DFT results

PBEsol at r2SCAN's lattice run on bixbyite In2O3 (space group #206), interstitial oxygen, charge +2, C1 symmetry, local vibrational mode: the 2nd highest of 2, an asymmetric O-O-O stretch (remark: its lab check passed, but had no case like this) finished: harmonic wavenumber = 743 cm^-1
B2GP-PLYP-D3(BJ)//ωB97X-D3(BJ) run on the gas-phase dissociative ionization e⁻ + GaMe(OAc) → GaMe + OAc⁺ (rearranged) + 2 e⁻ (remark: not checked against measurements) finished: minimum energy thermochemically required for the reaction at 0 K = 10.74 eV
HSE06 ΔSCF on r2SCAN+rVV10 geometries run on α-cristobalite SiO2(101) with 4.9 Q³ silanols/nm², C atom (in C3H7AlO; bonded to H, O and 2 C) of the adsorbed product of the step O-AlMe(OiPr)* + H → O-Al(OiPr)* + CH4 (earlier: AlMe2(OiPr) monomer binds at O-H and loses Me as CH4), coverage 0.61 per nm² (remark: not checked against measurements; the product may have lower forms) finished: C 1s core-level shift with respect to C bound to H, O and 2 C in gas-phase dimethylaluminum isopropoxide = -0.13 eV
transition-state theory on optB88-vdW//r2SCAN+rVV10 (no better than guessing on published processes) run on bare Co(0001) against SiOCH (modelled by methylated amorphous SiO2 with 2.8 Si-CH3 and 1.4 OH per nm²), initial uptake of bis(ethylcyclopentadienyl)ruthenium after the inhibitor aniline (100 Pa; a layer with a one-molecule gap in each cell wherever it stays), precursor at 10 Pa (remark: r2SCAN+rVV10 missed its lab check on sticking probabilities; first steps on ideal surfaces, not a film's selectivity; one patch of a glass that a learned potential made; the slab may have a lower form; this approach missed its lab check on selectivity; uptake on Co(0001) may be too high; uptake on SiOCH is rough) finished: log10 of the relative uptake rate on Co(0001) versus SiOCH at 250 °C = 14.7, log10 of the relative uptake rate on Co(0001) versus SiOCH at 350 °C = 12.3
rev-vdW-DF2 run on elementary step NH2* + * → NH* + H* on tetragonal MoSi2(112) with Si termination (remark: this method missed its lab check) finished: transition-state energy relative to the adsorbed reactant = 1.67 eV
r2SCAN+rVV10 run on Ru_5 cluster on the clean AlN(10-10) surface, lowest heaped or upright form finished: smallest Ru-Ru separation within the cluster = 2.24 Å, closest contact with a surface N atom = 2.23 Å, total Bader charge of the cluster = -0.48 e, cluster-projected net spin moment, Hirshfeld scheme = 1.9 μ_B, adhesion energy from a single-point free-cluster reference at the supported geometry (positive if bound) = 8.51 eV
r2SCAN+rVV10 run on N adsorbed on clean Mo(100), coverage 7.6 nm⁻², 0.79 nm² cell (remark: r2SCAN+rVV10's magnetism here may be an artefact) finished: average Bader charge on added N atoms coordinated to 4 Mo = -1.44 e, average N-Mo distance for added N with 4 bonded Mo neighbors = 2.118 Å
r2SCAN+rVV10 run on Pd on N's site in free-standing monolayer h-BN (remark: a lower bound, as the guest's own compounds aren't counted; not checked against measurements) finished: formation energy of the neutral defect, B-rich, relative to face-centred cubic Pd = 4.62 eV, formation energy of the neutral defect, N-rich, relative to face-centred cubic Pd = 7.31 eV
DFT (r2SCAN) run on amorphous InGaZnO4, O atom (bonded to 1 In, 2 Ga and 1 Zn; 3.65 Å from the defect) at interstitial H (charge +1; as a hydroxyl; nearest metals In at 2.4 Å, In at 2.6 Å, Ga at 2.9 Å, In at 3.0 Å and Ga at 3.1 Å) (remark: not checked against measurements; a learned potential made the glass; without the cell's charged background, about 0.2 eV higher per unit of positive charge; with the core hole its sign may differ) finished: initial-state O 1s binding energy relative to the average for oxygen in the defect-free film = 0.41 eV, initial-state O 1s core-level shift (CLS) from the same atom's binding energy in the pristine structure = 0.13 eV
PBE0-D3(BJ) run on gaseous ScCp2(SiH3) finished: molecular dipole moment = 4.33 D, E(HOMO) = -5.90 eV, computed frontier orbital energy gap = 4.16 eV, zero point energy = 504.0 kJ/mol, standard molar entropy at 298 K = 485 J/(mol K), harmonic wavenumber of the strongest infrared band = 2103 cm^-1
RPBE//r2SCAN+rVV10 run on YF3(010), reaction YH2* + F* → Y vacancy + YH2F(g) at a top Y atom (originally bonded to 8 F), 1.66 nm² cell (remark: not checked against measurements) finished: E_des of the etch product = 4.16 eV
r2SCAN ΔSCF on r2SCAN+rVV10 geometries run on hydroxylated monoclinic HfO2(-111) surface (2.3 terminal OH/nm², 2.3 bridging OH/nm²), Hf atom (in C2H6HfO2; bonded to 2 O, and to 3 O of the surface) of the adsorbed product of the step O-H* + O-Hf(OMe)3* → (O)2Hf(OMe)2* + MeOH (earlier: Hf(OMe)4 monomer binds at O-H and loses OMe as MeOH), coverage 0.76 per nm² (remark: not checked against measurements; the product may have lower forms; less sure for a transition metal in a compound) finished: core-level Hf 4f7/2 binding-energy shift (relative to Hf bonded to 4 O in gaseous Hf(OMe)4) = -0.44 eV, initial-state part of the Hf 4f7/2 shift (relative to Hf bonded to 4 O in gaseous Hf(OMe)4) = 0.83 eV, final-state (screening) part of the Hf 4f7/2 shift (relative to Hf bonded to 4 O in gaseous Hf(OMe)4) = -1.27 eV
scalar-relativistic ωB97M-V run on zirconium–iodine neutral-atom pair in isolation, lowest electronic state found, relative to the separate atoms (remark: not checked against measurements) finished: V(r = 1.4 Å) = 59.00 eV, V(r = 1.5 Å) = 40.31 eV, V(r = 1.6 Å) = 26.88 eV, V(r = 1.8 Å) = 10.49 eV, V(r = 2 Å) = 2.526 eV, V(r = 2.2 Å) = -1.219 eV
r2SCAN+rVV10//rev-vdW-DF2 run on SiH3Cl adsorbed on C54-TiSi2(111) with Si termination (remark: the same calculation in rev-vdW-DF2 missed its lab check on binding energies; a pose with a barely broken bond is lower; some starts fell apart, so it may be short-lived) finished: adsorption Gibbs free energy ΔG_ads(T, p) at T = 200 °C and p = 10 Pa, harmonic approximation = 0.78 eV, adsorption Gibbs free energy ΔG_ads(T, p) at T = 300 °C and p = 10 Pa, harmonic approximation = 0.99 eV, adsorption Gibbs free energy ΔG_ads(T, p) at T = 400 °C and p = 10 Pa, harmonic approximation = 1.19 eV
optB88-vdW//rev-vdW-DF2 run on CH2CH2CCCHCHC(a) → CHCH2CCCHCHC(a) + H(a) on the Ir(211) facet (remark: the same calculation in rev-vdW-DF2 missed its lab check) finished: transition-state energy relative to the adsorbed reactant = 0.46 eV
transition-state theory on PBEsol with r2SCAN+rVV10's prefactor run on single Mo adatom on the Cu_0.75Ag_0.25 top layer of Cu(111) (remark: not checked against measurements; the added element's arrangement is assumed) finished: site-to-site jump frequency per path along the easiest direction at 25 °C = 400000 s⁻¹, site-to-site jump frequency per path along the easiest direction at 100 °C = 9e+06 s⁻¹, site-to-site jump frequency per path along the easiest direction at 250 °C = 3.1e+08 s⁻¹, site-to-site jump frequency per path along the easiest direction at 400 °C = 2.2e+09 s⁻¹